{"compound": "Y6SiP2S3", "space_group": "C2/m", "method": "r2SCAN", "interband ε2 (0.5 eV)": 2.9, "interband ε2 (0.75 eV)": 1.6, "interband ε2 (1 eV)": 2.1, "interband ε2 (1.25 eV)": 2.3, "interband ε2 (1.5 eV)": 3.2, "interband ε2 (2 eV)": 5.8}